Simulation summary

Formula & Case & Theory & Shortest bond length from Cr to F [Å] & Longest bond length from Cr to F [Å] & Bond length from Cr to oxo [Å] & Bond length from Cr to hydroxide [Å] \\
\hline
[CrOF₄(OH)]⁻(aq) & singlet state, octahedral geometry & B3LYP-D4/C-PCM with no outer waters & 1.814 & 1.961 & 1.548 & 1.766 \\